Crystal & Space group & System & expt. & Method & Remark & Surface energy [J/m²] \\
\hline
Ag4BaAs2 & P42/mnm, No. 136 & (001)-oriented surface, 6.4 Å film & - & PET-MAD-S 1.6 (machine-learned potential) & - & 0.74 \\
Ir6NbTi5 & Immm, No. 71 & (010)-oriented surface, 10.5 Å film & - & HISS & doubtful: it includes the strain energy of another functional's geometry & 3.33 \\
Cr & Pm-3n & (111) surface, 6.8 Å film & Cr (Im-3m): mean surface energy 2.3 J/m² (at the melting point) & MEAM (force field) & - & 2.16 \\
Ga2In3P5 & Imm2, No. 44 & (100)-oriented surface, 8.0 Å film & - & PET-MAD-S 1.6 (machine-learned potential) & - & 0.73 \\
Si3CSn2 & Cm & (010) surface, 5.8 Å film & - & r²SCAN & - & 1.13 \\
Zn2TiMg & Fm-3m, No. 225 & (110)-oriented surface, 11.1 Å film & - & r²SCAN & - & 1.31 \\
Ni2CoRu & P-6m2, No. 187 & (11-20)-oriented surface, 7.6 Å film & - & BEEF-vdW & doubtful: it includes the strain energy of another functional's geometry & 2.42 \\
YbCsI3 & Pnma, No. 62 & (001)-oriented surface, 12.5 Å film & - & PET-OMat-S+D3(BJ) (machine-learned potential) & - & 0.31 \\
bcc Fe & - & (110)-oriented surface, 9.9 Å film & Fe (δ, Im-3m): mean surface energy 2.08 J/m² (at the melting point) & r²SCAN & - & 2.54 \\
MoPt & Pmma & (110) surface, 8.1 Å film & - & r²SCAN & - & 2.86 \\
In3Se2S2 & C2/m, No. 12 & (010)-oriented surface, 3.9 Å film & - & r2SCAN+D3(BJ)-ATM & - & 0.45 \\
NiSrSi3 & I4mm, No. 107 & (100)-oriented surface, 8.3 Å film & - & r²SCAN & - & 0.96 \\
AuRhMg2 & Fm-3m, No. 225 & (110)-oriented surface, 6.7 Å film & - & PET-OMAD-S (machine-learned potential) & - & 1.17 \\
Sr5SSe4 & I4/mmm, No. 139 & (100)-oriented surface, 4.4 Å film & - & rMS-RPBEl & doubtful: it includes the strain energy of another functional's geometry & 0.55 \\
CuRh4Hf5 & P4/mmm, No. 123 & (110)-oriented surface, 9.2 Å film & - & vdW-DF3-opt2 & doubtful: it includes the strain energy of another functional's geometry & 1.85 \\
MnLi2TeO6 & C2, No. 5 & (100)-oriented surface, 7.1 Å film & - & GGA-PBEsol & - & 1.21 \\
Al2SrBa & Cmcm, No. 63 & (110)-oriented surface, 8.8 Å film & - & HSE & doubtful: it includes the strain energy of another functional's geometry & 0.66 \\
Al8Mo2W & C2/m, No. 12 & (100)-oriented surface, 13.5 Å film & - & mBEEF & doubtful: it includes the strain energy of another functional's geometry & 2.43 \\
Al3In2P2As3 & C2, No. 5 & (100)-oriented surface, 18.2 Å film & - & PET-OMAD-S (machine-learned potential) & - & 1.01 \\
Cu3Ag2 & P4/mmm, No. 123 & (101)-oriented surface, 8.3 Å film & - & HSE & doubtful: it includes the strain energy of another functional's geometry & 1.19 \\
Ni5Pd2Pt2 & C2/m, No. 12 & (100)-oriented surface, 15.6 Å film & - & GGA-PBEsol & - & 2.35 \\
MgSe2 & C2/m & (001) surface, 9.7 Å film & - & GGA-PBEsol & - & 0.45 \\
SnSrLi2Se4 & I-42m, No. 121 & (100)-oriented surface, 10.5 Å film & - & PET-MAD-S 1.6+D3(BJ) (machine-learned potential) & - & 0.47 \\
PbSe & P63/mmc, No. 194 & (10-10)-oriented surface, 7.3 Å film & - & GGA-PBEsol & - & 0.29 \\
Ni3CoFe & I4mm, No. 107 & (110)-oriented surface, 6.9 Å film & - & HISS & doubtful: it includes the strain energy of another functional's geometry & 0.74 \\
TlSe-type GaInTe2 & I4/mcm, No. 140 & (100)-oriented surface, 16.5 Å film & - & r2SCAN+rVV10 & - & 0.31 \\
VK2Br6 & Fm-3m, No. 225 & (111)-oriented surface, 5.9 Å film & - & r2SCAN+D3(BJ)-ATM & - & 0.13 \\
In2YBa & P4/mmm, No. 123 & (110)-oriented surface, 5.5 Å film & - & GAM & doubtful: it includes the strain energy of another functional's geometry & 0.70 \\
Au4PtSc5 & P4/mmm, No. 123 & (110)-oriented surface, 4.7 Å film & - & PET-OMat-S (machine-learned potential) & - & 1.04 \\
HgTl2GeTe4 & I-42m, No. 121 & (100)-oriented surface, 8.3 Å film & - & AM05 & doubtful: it includes the strain energy of another functional's geometry & 0.19 \\
Al2AgAu2Mg & P-3m1, No. 164 & (10-10)-oriented surface, 7.8 Å film & - & N12 & doubtful: it includes the strain energy of another functional's geometry & 1.20 \\
CuGe & P63/mmc, No. 194 & (10-10)-oriented surface, 13.1 Å film & - & r²SCAN & - & 0.95 \\